Calculated properties

chalcopyrite MgSiP2 in I-42d, gap: HSE06, wavelength: 589, thickness: 500
functional: r²SCAN with spin-orbit coupling, by independent particles and with the shift to HSE06's gap, where absorption reaches 1 per μm
remark: 0.89 eV above the gap
absorption onset (α = 1 μm⁻¹) with SOC: 2.85 eV